We ran HSE06 (partly with r2SCAN force constants) + T-matrix and Boltzmann transport on B on C's site in 4H-SiC (P63mc) (4H polytype, quasi-cubic (k) C site, charge -1, no free-carrier scattering, 1e20 defects/cm³, averaged over directions) (remark: the same calculation in r2SCAN missed its lab check on dopants that give free carriers; the defect's scattering is probably a little low; the change in the bonds probably reaches beyond the atoms calculated) and found that its lattice thermal conductivity at 200 K is 892 W/(m K), its lattice thermal conductivity at 400 K is 279 W/(m K) and its lattice thermal conductivity at 600 K is 164 W/(m K).
We ran PBEsol (partly with r2SCAN force constants) + T-matrix and Boltzmann transport on P at the Ge position (PGe) in rutile GeO2 (defect charge +1, conc. 1E20 cm-3, w/o free-carrier scattering, directional avg.) (remark: the same calculation in r2SCAN missed its lab check on dopants that give free carriers; the defect's scattering is probably a little low) and found that its lattice thermal conductivity at 200 K is 65.1 W/(m K), its lattice thermal conductivity at 400 K is 28.7 W/(m K) and its lattice thermal conductivity at 600 K is 18.5 W/(m K).
We ran PBEsol (partly with r2SCAN force constants) + T-matrix and Boltzmann transport on Ge at the Si position (GeSi) in beta-Si3N4 (P6_3/m) (defect charge q = 0, n_def = 1 × 10^20 cm^-3, orientation-averaged) (remark: the same calculation in r2SCAN missed its lab check; this method makes the pure crystal's conductivity far too high) and found that its lattice thermal conductivity at 200 K is 128 W/(m K), its lattice thermal conductivity at 400 K is 68.4 W/(m K) and its lattice thermal conductivity at 600 K is 47.3 W/(m K).
When Cd at the Al position (CdAl) in AlN (defect charge -1, conc. 1E20 cm-3, w/o free-carrier scattering, directional avg.) is calculated with HSE06 (partly with r2SCAN force constants) + T-matrix and Boltzmann transport (remark: the same calculation in r2SCAN missed its lab check on dopants that give free carriers; the defect's scattering is probably a little low; from a small supercell, whose images affect the defect strongly), the lattice thermal conductivity at 200 K is 177 W/(m K), the lattice thermal conductivity at 400 K is 106 W/(m K) and the lattice thermal conductivity at 600 K is 76.5 W/(m K).
When Fe at an interstitial site (Fe_i) in GaAs (neutral defect with 2 unpaired electrons, concentration 1 × 10²⁰ cm⁻³) is calculated with PBEsol (partly with r2SCAN force constants) + T-matrix and Boltzmann transport (remark: the same calculation in r2SCAN missed its lab check; leaves out scattering by the defect's spin or reorientation), the lattice thermal conductivity at 200 K is 30.9 W/(m K), the lattice thermal conductivity at 400 K is 17.1 W/(m K) and the lattice thermal conductivity at 600 K is 11.8 W/(m K).
We ran PBEsol (partly with r2SCAN force constants) + T-matrix and Boltzmann transport on a vacancy on the In sublattice of rhombohedral ZnInGaO4 (R3m) (ordered structure, charge state -3, phonon-carrier scattering neglected, defect concentration 1×10²⁰ cm⁻³, directionally averaged) (remark: the same calculation in r2SCAN missed its lab check on dopants that give free carriers; the defect's scattering is probably a little low; the real, disordered material conducts heat much less well; a lower structure may have been missed; this charge state may not be the stable one) and found that its lattice thermal conductivity at 200 K is 22.9 W/(m K), its lattice thermal conductivity at 400 K is 11.9 W/(m K) and its lattice thermal conductivity at 600 K is 8.12 W/(m K).
When interstitial N in zinc-blende GeSi (F-43m) (ordered model, charge -1, no free-carrier scattering, 1e20 defects/cm³) is calculated with PBEsol (partly with r2SCAN force constants) + T-matrix and Boltzmann transport (remark: the same calculation in r2SCAN missed its lab check on dopants that give free carriers; from a small supercell, whose images affect the defect strongly; the real, disordered material conducts heat much less well), the lattice thermal conductivity at 200 K is 54.5 W/(m K), the lattice thermal conductivity at 400 K is 31.7 W/(m K) and the lattice thermal conductivity at 600 K is 23.5 W/(m K).
We ran r2SCAN + T-matrix and Boltzmann transport on P at the O position (PO) in MgO (1×10²⁰ cm⁻³ of defects in the -1 charge state, neglecting phonon-carrier scattering) (remark: this method missed its lab check on dopants that give free carriers; the defect's scattering is probably a little low) and found that its lattice thermal conductivity at 200 K is 56.9 W/(m K), its lattice thermal conductivity at 400 K is 29.6 W/(m K) and its lattice thermal conductivity at 600 K is 20.0 W/(m K).
When As on O's site in alpha-Ga2O3 (R-3c) (charge -1, no free-carrier scattering, 1e20 defects/cm³, averaged over directions) is calculated with r2SCAN + T-matrix and Boltzmann transport (remark: this method missed its lab check on dopants that give free carriers; the defect's scattering is probably a little low), the lattice thermal conductivity at 200 K is 16.5 W/(m K), the lattice thermal conductivity at 400 K is 8.93 W/(m K) and the lattice thermal conductivity at 600 K is 6.31 W/(m K).
When substitutional La (LaC) in cubic diamond (C) (1×10²⁰ cm⁻³ of defects in the +1 charge state, neglecting phonon-carrier scattering) is calculated with HSE06 (partly with r2SCAN force constants) + T-matrix and Boltzmann transport (remark: the same calculation in r2SCAN missed its lab check on dopants that give free carriers; from a small supercell, whose images affect the defect strongly), the lattice thermal conductivity at 200 K is 561 W/(m K), the lattice thermal conductivity at 400 K is 376 W/(m K) and the lattice thermal conductivity at 600 K is 350 W/(m K).
We ran HSE06 (partly with r2SCAN force constants) + T-matrix and Boltzmann transport on Ge on P's site in zinc-blende InP (F-43m) (charge -1, no free-carrier scattering, 1e20 defects/cm³) (remark: the same calculation in r2SCAN missed its lab check on dopants that give free carriers; the defect's scattering is probably a little low) and found that its lattice thermal conductivity at 200 K is 59.8 W/(m K), its lattice thermal conductivity at 400 K is 31.3 W/(m K) and its lattice thermal conductivity at 600 K is 20.6 W/(m K).
We ran HSE06 (partly with r2SCAN force constants) + T-matrix and Boltzmann transport on W on Ge's site in diamond-cubic Ge (Fd-3m) (neutral, 2 unpaired electrons, 1e20 defects/cm³) (remark: the same calculation in r2SCAN missed its lab check; leaves out scattering by the defect's spin or reorientation; from a small supercell, whose images affect the defect strongly) and found that its lattice thermal conductivity at 200 K is 52.9 W/(m K), its lattice thermal conductivity at 400 K is 30.2 W/(m K) and its lattice thermal conductivity at 600 K is 21.4 W/(m K).
When B at the In position (BIn) in bixbyite In2O3 (Ia-3) (1×10²⁰ cm⁻³ of neutral B_In defects, C2 host site, B relaxed into an interstitial-vacancy-like configuration) is calculated with HSE06 (partly with r2SCAN force constants) + T-matrix and Boltzmann transport (remark: the same calculation in r2SCAN missed its lab check), the lattice thermal conductivity at 200 K is 12.5 W/(m K), the lattice thermal conductivity at 400 K is 6.93 W/(m K) and the lattice thermal conductivity at 600 K is 5.09 W/(m K).
When Zr at the Al position (ZrAl) in zinc blende AlP (1×10²⁰ cm⁻³ of defects in the +1 charge state, neglecting phonon-carrier scattering) is calculated with r2SCAN + T-matrix and Boltzmann transport (remark: this method missed its lab check on dopants that give free carriers; the defect's scattering is probably a little low), the lattice thermal conductivity at 200 K is 59.7 W/(m K), the lattice thermal conductivity at 400 K is 35.0 W/(m K) and the lattice thermal conductivity at 600 K is 25.2 W/(m K).
We ran HSE06 (partly with r2SCAN force constants) + T-matrix and Boltzmann transport on C at the Al position (CAl) in sapphire (Al2O3) (1×10²⁰ cm⁻³ neutral defects, each with 1 unpaired electron and carbon relaxed off-center, averaged over crystal directions) (remark: the same calculation in r2SCAN missed its lab check; leaves out scattering by the defect's spin or reorientation) and found that its lattice thermal conductivity at 200 K is 55.0 W/(m K), its lattice thermal conductivity at 400 K is 22.6 W/(m K) and its lattice thermal conductivity at 600 K is 15.0 W/(m K).
We ran HSE06 (partly with r2SCAN force constants) + T-matrix and Boltzmann transport on substitutional In (InSi) in Si (1×10²⁰ cm⁻³ of defects in the -1 charge state, neglecting phonon-carrier scattering) (remark: the same calculation in r2SCAN missed its lab check on dopants that give free carriers) and found that its lattice thermal conductivity at 200 K is 107 W/(m K), its lattice thermal conductivity at 400 K is 60.9 W/(m K) and its lattice thermal conductivity at 600 K is 43.7 W/(m K).